{"compound": "RuAl", "space_group": "Pm-3m", "system": "Cr on Al's site", "method": "PBEsol", "remark": "not checked against measurements; it's magnetic in only some functionals", "formation energy relative to the most stable Cr site in the extreme Ru-rich limit, where a native defect has zero formation energy [eV]": 0.00, "formation energy relative to the most stable Cr site in the extreme Al-rich limit, where a native defect has zero formation energy [eV]": 0.24, "defect formation energy relative to the lowest-energy Cr site, with chemical potentials halfway between their extremes [eV]": 0.00}
{"compound": "NiSi", "space_group": "Pnma", "system": "chromium at the silicon position", "method": "r2SCAN", "remark": "not checked against measurements", "formation energy relative to the most stable Cr site in the extreme Ni-rich limit, where a native defect has zero formation energy [eV]": 0.00, "formation energy relative to the most stable Cr site in the extreme Si-rich limit, where a native defect has zero formation energy [eV]": 3.29, "defect formation energy relative to the lowest-energy Cr site, with chemical potentials halfway between their extremes [eV]": 1.19}